Calculated properties

Formula & Space group & Method & Remark & Formation energy [eV per atom] \\
\hline
tetragonal ordered In$_{0.5}$Al$_{0.5}$S & I$\bar{4}$2d & DFT-LDA & doubtful: it relaxed to a cell whose proportions differ from the given one's by over 8% & -0.80 \\
monoclinic Hg$_2$PbBi$_5$ & Cm & PET-OMat-S (machine-learned potential) & doubtful: it relaxed to a cell whose proportions differ from the given one's by over 8% & 0.09 \\
tetragonal Mn$_{14}$VCo & P4/mmm & MACE-MPA-0 (machine-learned potential) & - & 0.00 \\
monoclinic LiCdBr$_3$ & C2/m & r2SCAN+rVV10 & doubtful: it includes the strain energy of another functional's geometry & -1.42 \\